{"compound": "amorphous In-Ga-Zn oxide (In:Ga:Zn = 1:1:2)", "system": "O atom (bonded to 2 In and 2 Ga; to 1 In and 2 Ga without the defect; 3.05 Å from the defect) at an O vacancy (charge +2; the missing O was bonded to 1 In and 2 Zn; nearest metals Zn at 2.0 Å, Zn at 2.4 Å, In at 2.7 Å, Ga at 3.1 Å and Ga at 3.5 Å)", "method": "LAK on r²SCAN geometries", "remark": "such values missed their lab check; a learned potential made the glass", "C_Q(¹⁷O) [MHz]": -3.39}